* tetragonal ordered Sc₀.₅In₀.₅N (P4/mmm, #123), under uniaxial strain of +1% in the [110] direction, other dimensions fixed: LAK average electron effective mass 0.14 m_e
* InGa3O6 (Cm), +2% biaxial strain in the (010) plane: PBEsol average electron effective mass 0.20 m_e
* orthorhombic ordered W₀.₅Mo₀.₅O₃ (Amm2, #38), +1.5% uniaxial strain parallel to [010]: LDA (remark: doubtful) average electron effective mass 0.38 m_e
* tetragonal Ru2Si3 (P-4c2), +1.5% biaxial strain in the (001) plane, other dimensions held: PBEsol average electron effective mass 1.53 m_e; vs measured: unstrained Ru2Si3 (orthorhombic, Pbcn): electron mass = 3.9 m_e (derived from temperature dependence of transport, Hall mobility and Seebeck)
* lead dichloride, sheet: PBE average electron effective mass 0.43 m_e
* trigonal silicon carbide (P3m1, #156), under biaxial strain of +3% in the (101̄0) plane: PBE+D3(BJ) average electron effective mass 0.36 m_e; vs measured: unstrained SiC (phase not stated): electron mass = 0.6 m_e (mean value)
* orthorhombic ordered NaBiTe₁.₅Se₀.₅ (Imm2, #44): PBE average electron effective mass 0.10 m_e
* rhombohedral ordered Sn₀.₇₅Si₀.₂₅O₂ (R3̄, #148), under biaxial strain of -0.5% in the (0001) plane: optB88-vdW average electron effective mass 0.13 m_e
* orthorhombic Ba₂TiPbO₆ (Amm2, #38): PBEsol average electron effective mass 0.54 m_e
* trigonal titanium orthosilicate (P3̄m1, #164), under 4 GPa pressure: LDA average electron effective mass 1.16 m_e
* Y4Sc2InGaN8 (Cm), -3.6% biaxial strain in the (001) plane: r²SCAN average electron effective mass 0.31 m_e
* trigonal TiSiC₂ (P3m1, #156): RPBE (remark: doubtful) average electron effective mass 0.32 m_e
* rhombohedral ScIn₃O₆ (R3, #146), under biaxial strain of +0.8% in the (0001) plane: PBEsol average electron effective mass 0.25 m_e
* Ga6Al2TeSe7 (P3m1), -1% biaxial strain in the (10-10) plane: r2SCAN+D3(BJ) average electron effective mass 0.45 m_e
* hexagonal boron phosphide (P6̄m2, #187): LDA average electron effective mass 0.32 m_e; vs measured: BP (zincblende, F-43m): electron mass = 0.67 m_e (300 K)
* Li8S3O (Pm-3m), +1.5% biaxial strain in the (001) plane: PBE average electron effective mass 0.47 m_e